Task: estimate the derived from VASP (r²SCAN), and from the RPA on the lowest face (on RPBE's orbitals, with r²SCAN's relaxation) result for TiNbNi6 (Pmm2).
Answer: shear modulus × atomic spacing / surface energy (RPA) 7.7

Task: estimate the derived from our DFT code (r²SCAN), and from the RPA on the lowest face (on RPBE's orbitals, with r²SCAN's relaxation) result for Hf2In (P63/mmc, #194).
Answer: shear modulus × atomic spacing / surface energy (RPA) 10.1